DFT results

We ran a collision-limit estimate on ωB97M(2)//PBE0-D3(BJ) on the gas-phase reaction Mo(NMe2)4 → Mo(NMe2)3 + NMe2 (remark: not checked against measurements) and found that its log10 of the upper limit to the high-pressure-limit rate constant (s⁻¹) at 200 °C is -13.7, its log10 of the upper limit to the high-pressure-limit rate constant (s⁻¹) at 300 °C is -7.7 and its log10 of the upper limit to the high-pressure-limit rate constant (s⁻¹) at 400 °C is -3.5. When the reaction NH2(surface) + HCl(g) → Cl(surface) + NH3(g) on rearranged form of α-cristobalite SiO2(101) with NH2, after replacing 0.6 NH2 per nm² by Cl (cell area 1.63 nm²) is calculated with RPBE//r²SCAN+rVV10 (remark: not checked against measurements; the surface is metastable, as it has a lower form), the mean differential reaction energy over the range from zero to this coverage is -0.31 eV. When a free-standing (001) film of 12 cation layers cut from polar orthorhombic (Pca21) Hf0.5Zr0.5O2 (polar axis c, Hf and Zr in alternate planes, 1×2 cell, with 1 × (O²⁻ added on the positive face and O²⁻ taken off on the negative face) per 53 Å² cell) is calculated with one-shot HSE06 on r²SCAN+rVV10 orbitals and geometries (remark: this method missed its lab check; the k-mesh can miss a band edge), the E_vac − E_VBM(bulk) at the positive polar surface is 8.33 eV and the ionization energy from the bulk VBM at the negative polar surface is 8.50 eV. We ran r²SCAN + Landauer transport on the Ta-containing Σ7 (0001) CSL twist boundary in hcp Ru (occupying Ru lattice sites, 2.26 solutes per nm²) (remark: this method missed its lab check on pure metals' clean boundaries; the solute changed the boundary's structure; may not be converged) and found that its segregation-induced change in GB specific resistance is 0.080 fΩ m², its RA product is 0.708 fΩ m², its mean electron reflection probability is 54.4 % and its G/A (Landauer) is 0.7689 ×10¹⁵ S/m². When the reaction B-O + H2 → B-H + H-O of one molecule with one B-O bond in BPSG dielectric containing three boron and two phosphorus atoms per 14 silicon atoms (represented by Si28B6P4O75) (one representative bond, r = 1.35 Å, attacked atom B (neighbors O ×3), leaving atom O (neighbors B ×1, Si ×1, bond angle 149°)) is calculated with transition-state theory on r²SCAN+rVV10 (remark: not checked against measurements; the glass is a bond-switching model; the attacked bond doesn't fully break; no tunnelling or back reaction), the log10 of the attempt frequency in s⁻¹ at 25 °C, including the zero-point energy factor is 11.0, the log₁₀ of the elementary-step rate constant in s⁻¹ once the molecule has reached the bond, at 400 °C is -5.8, the common logarithm of the rate per bond in s⁻¹ at sorption equilibrium with 1 bar of gas at 400 °C is -10.1, the log10 of the attempt frequency in s⁻¹ at 400 °C, including the zero-point energy factor is 11.0, the log₁₀ of the elementary-step rate constant in s⁻¹ once the molecule has reached the bond, at 900 °C is 1.2 and the common logarithm of the rate per bond in s⁻¹ at sorption equilibrium with 1 bar of gas at 900 °C is -3.1. When a free-standing ZrO2 slab (parent phase: polar orthorhombic Pca21, orientation: (101), cation layers: 8) (polar along c, each face carrying 4 H2O per 37 Å² cell, with 1 H⁺ fewer on the positive face and 1 more on the negative face) is calculated with r²SCAN+rVV10 (remark: not checked against measurements), the surface energy σ (mean of both faces, relative to the crystal and free H2O at 0 K) is -0.5 J/m^2, the formation energy relative to monoclinic P21/c bulk and gas-phase H2O at 0 K is -106.5 meV per cation, the E(parent bulk) − E(monoclinic P21/c bulk) is 34.8 meV per cation and the ΔE per cell for H2O uptake by the bare film (ΔE < 0 is favorable) is -12.180 eV. When the gas-phase dissociative electron attachment e⁻ + ZrCl2(NMe2)2 → ZrCl(NMe2)2⁻ + Cl is calculated with ωB97M-V//ωB97X-D3(BJ) (remark: not checked against measurements), the minimum energy thermochemically required for the reaction at 0 K is 4.83 eV. We ran ωB97M-V//ωB97X-D3(BJ) on OsO⁻(g) → Os⁻(g) + O(g) (remark: not checked against measurements) and found that its dissociation energy D_0 is 6.07 eV. When a tungsten substitutional on gallium in GaInO4Zn (space group R3m, rhombohedral) is calculated with r²SCAN with HSE06 band edges (remark: a further charge may be stable), the highest stable charge state is 3 e and the q_min (lowest stable charge state) is 1 e. We ran LC-ωPBE-D3(BJ)/SMD//B3LYP-D4 with no outer waters on the aqueous equilibrium [Y(H2O)8]³⁺ + C6H5O7³⁻ ⇌ [Y(C6H5O7)(H2O)5] + 3 H2O (ligand, in any protonation state: citrate) (remark: the same calculation in ωB97M-V/SMD missed its lab check; the method's mean absolute error on like measurements is 8.8 log units) and found that its binding constant expressed as log10 K at 25 °C is 24.0. When the reaction Hf(NMe2)4 → HfC8H24N4(H)* (in which the surface's O-H bond parts, with what it took from the surface in brackets; Hf(NMe2)4 = tetrakis(dimethylamido)hafnium) at a full inhibitor layer of hexanethiol (bound by HexSH + OH* → C6H13S* + H2O; 4.2 per nm²), less one molecule per cell, on amorphous HfO2 surface bearing 6.7 OH groups per nm² (in-plane cell area 1.19 nm², pressure of the gas 10 Pa) is calculated with transition-state theory on HSE06-D3(BJ)//r²SCAN+rVV10 (remark: not checked against measurements; from a constrained structure, not a true saddle; one patch of a glass that a learned potential made; the reference layer relaxed to a lower form; the top may be a constrained point on the way into the layer; with estimated vibrations), the Arrhenius parameter Ea for the rate constant from the adsorbed state at 250 °C is 0.43 eV, the log10 k_fwd (k_fwd in s⁻¹, adsorbed reactant) at 250 °C is 7.9, the log10 of the backward rate constant (s⁻¹) at 250 °C is 11.8 and the log10(r_fwd / s⁻¹) per site at 250 °C, reverse reaction neglected is -0.4. When the CsCl-type RuAl(110) / 4 atomic planes of bcc Mo(110) / CsCl-type RuAl(110) junction (layers bottom-up, 2:4:2 surface cells, max. strain 3.5%, close-packed directions parallel) is calculated with GGA-PBEsol (remark: the same calculation in r2SCAN missed its lab check; an idealized interface), the interfacial work of adhesion between Mo and the overlying RuAl is 5.71 J/m^2.